Computed values

Task: estimate the SOGGA result for a substitutional palladium impurity at the nickel site (Pd<sub>Ni</sub>) in Ni<sub>2</sub>GaSi in P4/mmm (1/16 substitution).
Answer: near-Fermi-level density of states (DOS, window half-width ≈ 0.4 eV) 0.274 states/eV per atom

Task: estimate the HSE06 hybrid DFT result for a substitutional tin impurity at the indium site (Sn<sub>In</sub>) in RhPdIn<sub>2</sub> in P4/mmm (1/16 substitution).
Answer: near-Fermi-level density of states (DOS, window half-width ≈ 0.4 eV) 0.361 states/eV per atom